Simulation summary

Task: estimate the ωB97M-V//ωB97X-D3(BJ) result for the unimolecular decomposition of GeH₃I(g) to GeH₂I(g) and H(g) (remark: not checked against measurements).
Answer: BDE at 0 K 3.41 eV

Task: estimate the RPBE//r²SCAN+rVV10 result for the reaction H(surface) + HCl(g) → Cl(surface) + H2(g) on Si(100) 2×1 with both atoms of every dimer bearing one H, and Cl in place of 0.8 H per nm² (1.18 nm² surface cell) (remark: r2SCAN+rVV10 missed its lab check on metals).
Answer: average reaction energy from zero to this coverage -0.65 eV